Computed values

Task: estimate the PET-OMat-S (machine-learned potential) result for GaAgCoSb (Pmn21, no. 31).
Answer: min. optical phonon freq. at Γ (imag. as negative) 19.10 cm⁻¹

Q: What does MACE-MPA-0 (machine-learned potential) give for Zn2CdCa2O5 (R3m, no. 160)?
A: The min. optical phonon freq. at Γ (imag. as negative) is 30.55 cm⁻¹.